gas-phase reaction BH2(OtBu) → BH + tBuOH; ωB97M-V//PBE0-D3(BJ) (remark: not checked against measurements); ΔH_rxn at 298 K: 494.2 kJ/mol; Gibbs free energy change of the reaction at 298 K and 1 bar: 450 kJ/mol; Gibbs free energy change of the reaction at 500 K and 1 bar: 419 kJ/mol; Gibbs free energy change of the reaction at 700 K and 1 bar: 388 kJ/mol
hydrogenated amorphous silicon carbonitride (SiCN:H) with 39% H (modelled as Si36N22C28H54), reaction Si-N + H2 → Si-H + H-N of one molecule with one Si-N bond, at one 1.73 Å bond picked as typical, with the attacked Si bonded to 2 N and 2 C, and the leaving N to 1 H and 2 Si at angles of 121° and 123° to the bond; r2SCAN+rVV10 (remark: not checked against measurements; the glass is a bond-switching model); pre-reactive complex energy relative to the separated reactants (free molecule and empty glass): -0.05 eV